Calculations on H2INa (P21/m) with rVV10 (remark: doubtful) yield a hole effective mass m_h* harmonically averaged over directions of 1.222 m0.